Simulation summary

With PBEsol, we obtain for randomly distributed substitutional Al on Rh sites in cubic RhAl (rhodium aluminide) in Pm-3m (concentration 24% on the rhodium sublattice, 11.8 per 100 sites overall) (remark: a cell changed shape, which a film might not allow) a smallest nearest-neighbour separation between rhodium atoms of 2.85 Å, a minimum interatomic distance r_min for Rh-Al pairs of 2.45 Å and a smallest nearest-neighbour separation between aluminum atoms of 2.52 Å.